Computed values

Compound  Space group  Functional  Remark  Formation energy per atom [eV per atom]  measured
SnZrSSe$_{3}$  P3m1, No. 156  r2SCAN+D3(BJ)  -  -1.04  -
Ba2AuBi  Fm-3m  r²SCAN  -  -1.04  -
MnHfN2  P3m1  r²SCAN  doubtful: a missing or small moment may come from starting with too little spin, or none  -0.94  -
La$_{3}$YIn$_{4}$O$_{12}$  Pm, No. 6  HSE06  -  -2.60  -
BaSr$_{2}$Ca$_{3}$Mg$_{6}$  C2/m, No. 12  PBEsol  -  -0.06  -
titanium ditelluride (TiTe$_{2}$)  P6$_{3}$/mmc, No. 194  SCAN  doubtful: it includes the strain energy of another functional's geometry  -0.67  TiTe2 (P-3m1): formation enthalpy = -50.9 kcal/mol